crystal; space group; system; functional; remark; result
TaN–monoclinic HfO2–TaN junction with all three layers (001)-oriented; -; "O atom (bonded to 2 Hf at 1.89 to 2.12 Å and 1 Ta at 2.22 Å; 3.1 Å from the defect's centre; 2.0 Å into the monoclinic HfO2(001) from the electrode's outer plane) at Cl on O's site (2.2 Å into the monoclinic HfO2(001) from the electrode's outer plane) in a stack"; LAK ΔSCF on r2SCAN geometries; "atoms' shifts narrowly missed their lab check; one small model of the interface; the stack has a lower, rebuilt form; the shift's zero is unsure by a few tenths of an eV"; core-level O 1s binding-energy shift (relative to the mean line 3 to 5.5 Å from the metal in the monoclinic HfO2(001) without the defect) 0.06 eV
amorphous indium gallium oxide with an atomic In:Ga ratio of 2:1; -; "O atom (of those within 4 Å) whose 1s level changes most at an O vacancy holding one H (charge -1; with two electrons trapped on metals)"; r2SCAN ΔSCF; "not checked against measurements; a learned potential made the glass; without the cell's charged background, about 0.2 eV higher per unit of positive charge; most sites may ionize in a larger cell; some sites aren't minima in HSE06; some sites include a lasting rearrangement of the glass; most sites are probably less stable than at charge +1"; "core-level O 1s binding-energy shift (relative to its element's mean in the defect-free film, mean over 23 sites) -0.16 eV; core-level O 1s binding-energy shift (relative to its element's mean in the defect-free film, lowest of 23 sites) -1.21 eV; core-level O 1s binding-energy shift (relative to its element's mean in the defect-free film, highest of 23 sites) 0.51 eV; core-level O 1s binding-energy shift (relative to its element's mean in the defect-free film, mean over the 7 sites where it's bonded to 2 In and 1 Ga) -0.24 eV; core-level O 1s binding-energy shift (relative to its element's mean in the defect-free film, mean over the 3 sites where it's bonded to 2 In and 2 Ga) 0.00 eV; core-level O 1s binding-energy shift (relative to its element's mean in the defect-free film, mean over the 5 sites where it's bonded to 3 In and 1 Ga) -0.04 eV"
non-crystalline In–Ga–Zn oxide with [In]:[Ga]:[Zn] = 4:1:1; -; "O atom (neighbours Zn at 1.96 Å (which has 4 O), In at 2.13 Å (5 O), In at 2.16 Å (4 O), In at 2.24 Å (5 O); 2.76 Å from the defect) at an O vacancy holding one H (charge +1; as H on metal; the missing O was bonded to 3 In; nearest metals In at 2.1 Å, In at 2.2 Å, In at 2.2 Å, In at 3.0 Å and In at 3.5 Å)"; HSE06 ΔSCF on r2SCAN geometries; "not checked against measurements; a learned potential made the glass; without the cell's charged background, about 0.2 eV higher per unit of positive charge"; core-level O 1s binding-energy shift (relative to its element's mean in the defect-free film) 1.01 eV
alpha-Al2O3; R-3c, #167; (La_Al + Y_Al) complex, charge 0, atom: O with 4 Al at 1.89 to 2.14 Å and 1 La at 2.84 Å, 2.8 Å from the defect; r2SCAN ΔSCF; such values missed their lab check; "core-level O 1s binding-energy shift (relative to the perfect crystal) 0.08 eV; initial-state part of the O 1s shift (relative to the perfect crystal) 0.39 eV; final-state (screening) part of the O 1s shift (relative to the perfect crystal) -0.31 eV"
non-crystalline In–Ga–Zn oxide with [In]:[Ga]:[Zn] = 2:1:2; -; "O atom (neighbours Ga at 1.81 Å (which has 4 O), Zn at 2.01 Å (3 O), In at 2.43 Å (6 O), In at 2.51 Å (6 O); 3.15 Å from the defect) at an O vacancy (charge 0; the missing O was bonded to 3 In and 1 Zn; nearest metals In at 1.7 Å, Zn at 1.8 Å, In at 2.1 Å, In at 2.6 Å and Zn at 3.5 Å)"; r2SCAN ΔSCF; "not checked against measurements; a learned potential made the glass"; core-level O 1s binding-energy shift (relative to its element's mean in the defect-free film) 0.18 eV
Hf0.5Zr0.5O2/SiO2 on Si(001); -; "O atom (bonded to 1 Si at 1.63 Å and 1 Hf at 1.97 Å with an angle of 142°; 0.8 Å from the defect's centre; 0.8 Å into the amorphous SiO2 from the SiO2/Hf0.5Zr0.5O2 interface nearest the channel's lower face) at an O vacancy (charge 0; 0.8 Å into the amorphous SiO2 from the SiO2/Hf0.5Zr0.5O2 interface nearest the channel's lower face) in a stack"; r2SCAN ΔSCF on HSE06 geometries; "atoms' shifts narrowly missed their lab check; one small model of the interface; atoms move off their sites"; core-level O 1s binding-energy shift (relative to the mean line inside the amorphous SiO2 on the channel's upper face without the defect) -1.06 eV
amorphous InGa3Zn2O8 with an amorphous Al2O3 overlayer; -; "O atom (bonded to 2 Al at 1.74 to 1.82 Å and 1 Ga at 1.83 Å; 4.8 Å from the defect's centre; 0.2 Å into the amorphous Al2O3 from the interface) at an O vacancy (charge 0; 0.2 Å into the amorphous InGa3Zn2O8 from the interface) in a stack"; PBEsol ΔSCF on HSE06 geometries; "atoms' shifts narrowly missed their lab check; one small model of the interface"; "core-level O 1s binding-energy shift (relative to the same atom without the defect) 0.25 eV; initial-state part of the O 1s shift (relative to the same atom without the defect) 0.26 eV; final-state (screening) part of the O 1s shift (relative to the same atom without the defect) -0.01 eV"
TMS-functionalized α-cristobalite SiO2(101) with 2.4 O-TMS and 2.4 OH per nm²; -; "O atom (in a molecule with no bond to the surface; bonded to C and Si; one of 3 alike) of intact adsorbed (3-aminopropyl)triethoxysilane, adsorbate coverage of 0.61 per nm²"; PBEsol ΔSCF on r2SCAN+rVV10 geometries; "not checked against measurements; one of several forms of this termination"; core-level O 1s binding-energy shift (relative to O bonded to C and Si in gaseous APTES) -0.36 eV
amorphous In-Zn oxide (In:Zn = 1:1); -; O atom (of those within 4 Å) whose 1s level changes most at an O vacancy (charge +2); LAK ΔSCF on r2SCAN geometries; "not checked against measurements; a learned potential made the glass; without the cell's charged background, about 0.2 eV higher per unit of positive charge; some sites aren't minima in HSE06; some sites include a lasting rearrangement of the glass"; "core-level O 1s binding-energy shift (relative to its element's mean in the defect-free film, mean over 32 sites) 0.37 eV; core-level O 1s binding-energy shift (relative to its element's mean in the defect-free film, lowest of 32 sites) -0.65 eV; core-level O 1s binding-energy shift (relative to its element's mean in the defect-free film, highest of 32 sites) 1.25 eV; core-level O 1s binding-energy shift (relative to its element's mean in the defect-free film, mean over the 9 sites where it's bonded to 2 In and 2 Zn) 0.32 eV; core-level O 1s binding-energy shift (relative to its element's mean in the defect-free film, mean over the 4 sites where it's bonded to 3 In) 0.21 eV; core-level O 1s binding-energy shift (relative to its element's mean in the defect-free film, mean over the 8 sites where it's bonded to 3 In and 1 Zn) 0.50 eV"
clean (010) surface of β-Ga2O3; -; "O atom (bonded to H and C; donating an H bond to O) of intact adsorbed acetylacetone (enol), adsorbate coverage of 0.73 per nm²"; PBEsol ΔSCF on r2SCAN+rVV10 geometries; "not checked against measurements; the surface is metastable, as it has a lower form; at best metastable, as a reacted form is lower; a bond of the surface opens"; core-level O 1s binding-energy shift (relative to O bonded to H and C in gaseous Hacac) -1.32 eV
non-crystalline InGaZnO4; -; "O atom (neighbours Zn at 1.91 Å (which has 4 O), Ga at 1.93 Å (5 O), In at 2.06 Å (5 O); 3.18 Å from the defect) at an O vacancy with one H 2.3 Å away (charge -1; as H on metal; the missing O was bonded to 3 In and 1 Ga; the metals nearest to the vacant site are In at 1.9 Å, In at 1.9 Å, Ga at 2.1 Å, In at 2.6 Å and Ga at 3.6 Å)"; LAK ΔSCF on r2SCAN geometries; "not checked against measurements; a learned potential made the glass; it may ionize in a larger cell; metals trap two of the electrons, and in HSE06 such forms are almost never as stable as charge +1; without the cell's charged background, about 0.2 eV higher per unit of positive charge"; core-level O 1s binding-energy shift (relative to its element's mean in the defect-free film) -0.46 eV
amorphous Al2O3 with an amorphous ZrO2 overlayer; -; "O atom (bonded to 4 Al at 1.78 to 2.16 Å; 4.9 Å from the defect's centre; 3.3 Å into the amorphous Al2O3 from the interface) at interstitial H (charge +1; 1.8 Å into the amorphous Al2O3 from the interface) in a stack"; PBEsol ΔSCF on HSE06 geometries; "atoms' shifts narrowly missed their lab check; one small model of the interface"; "core-level O 1s binding-energy shift (relative to the same atom without the defect) 0.15 eV; initial-state part of the O 1s shift (relative to the same atom without the defect) 0.14 eV; final-state (screening) part of the O 1s shift (relative to the same atom without the defect) 0.01 eV"